DFT results

Within r²SCAN, monoclinic Ga2AgBa2O6 in C2/m is found to have a mean Ga-site bond distance (CN = 3) of 1.843 angstrom.